DFT results

ζ-V4C3
functional: BEEF-vdW
mean density of states in a window of roughly ±0.2 eV centred on EF: 0.502 states/eV per atom